DFT results

r²SCAN run on YBiCu2O2Se2 (P4mm) finished: ΔHf = -1.5 eV/atom
r²SCAN run on Pd14AlSn (P4/mmm) finished: N(EF) with SOC = 0.86 per eV per atom